First-principles data

When a surface Ta atom (bonded to 10 Ta, and to Ga of the adsorbate; level with the adsorbate-free surface's top heavy atom; one of 3 alike) beside the adsorbed product of the step GaMe3 → GaMe2* + Me* on bare Ta(110) surface (coverage 0.81 × 10¹⁴ cm⁻²) is calculated with RPBE ΔSCF on r²SCAN+rVV10 geometries (remark: its lab check passed, but had no case like this; the product may have lower forms), the core-level Ta 4f7/2 binding energy (from the Fermi level, calibrated to one measured line) is 21.94 eV and the core-level Ta 4f7/2 binding-energy shift (relative to the substrate's own line) is 0.37 eV.